With DFT-LDA, we obtain for the (11-20) facet of Tl2VCS [P-6m2, #187] (6.9 Å film) (remark: doubtful) a density of states N(E) averaged over approximately EF ± 0.2 eV of 0.503 states/eV per atom and a spin polarization P close to the Fermi level of 47.10 %.